RuCu2 (P-3m1) was studied in HSE06, where its formation energy per atom equals 0.23 eV/atom.

WRh (P4/mmm) was studied in r2SCAN, where its mass per unit volume equals 16.27 g/cc, its nearest-neighbor distance averaged over all atoms equals 2.736 Å, its lattice parameter a equals 2.736 Å, its length of lattice vector c equals 3.910 Å and its avg. NN distance at the Rh site (12 neighbors) equals 2.745 Å.

ordered BeS0.5Te0.5 (I-42d) (under biaxial strain of +3.6% in the (001) plane) was studied in r2SCAN, where its lattice parameter a equals 5.456 Å, its length of lattice vector c equals 10.19 Å, its mass per unit volume equals 3.892 g/cc, its nearest-neighbor distance averaged over all atoms equals 2.247 Å, its minimum first-shell coordination distance d_min of S equals 2.175 Å and its maximum first-shell bond length around sulfur equals 2.175 Å.

BaCu2InS4 (I-42m) was studied in r2SCAN (remark: doubtful), where its resistivity ρ at 300 K equals 166.1 μΩ·cm.

RuLiZn2 (Fm-3m) was studied in PBEsol, where its DOS near EF (about ±0.2 eV) equals 0.456 states/eV per atom, its VRH shear modulus G equals 42.71 GPa, its Hill-averaged Young's modulus equals 114.9 GPa, its elastic constant C11 equals 143.5 GPa, its elastic constant C12 equals 113.4 GPa and its elastic constant C44 equals 83.07 GPa.

Within HSE06, CsPbCl3 (R-3c) (fixed CsPbBr3 cell) is found to have a nearest-neighbor distance averaged over all atoms of 3.164 Å and an avg. NN distance at the Cl site (2 neighbors) of 2.979 Å.

WNi6Sn (P4/mmm) was studied in HSE06, where its calculated energy band gap equals 0.00 eV.

Sn2PbSi5 (P-42m) (uniaxial strain ∥ [001]: -0.75%) was studied in HSE06, where its calculated minimum direct energy gap equals 0.475 eV, its strain energy per atom equals 0.389 meV atom⁻¹ and its uniaxial stress (tension positive) equals -0.639 GPa.

Within PET-OMAD-S (machine-learned potential), YPd2Ag4 (I4/mmm) is found to have a VRH shear modulus G of 30.74 GPa, a Hill-averaged Young's modulus of 84.97 GPa, an elastic constant C11 of 150.9 GPa, an elastic constant C12 of 129.4 GPa, an elastic constant C13 of 79.72 GPa and an elastic constant C33 of 202.6 GPa.

Within PET-OMat-S (machine-learned potential), WNi4 (R-3m) (on the lattice of WPd4) (remark: without LO-TO splitting) is found to have an ω_max(Γ) of 145 cm⁻¹.

Within r2SCAN, Ba2AlNbO6 (Fm-3m) (under 3 GPa) is found to have a static εr of 24.7.

Zn2Hf2S5O (P1) was studied in r2SCAN, where its formation energy per atom equals -1.58 eV/atom.